First-principles data

Within ωB97M-V//ωB97X-D3(BJ), the gas-phase dissociative electron attachment e⁻ + InI3 → InI2 + I⁻ (remark: not checked against measurements) is found to have a 0 K thermochemical limit for the reaction of -0.43 eV.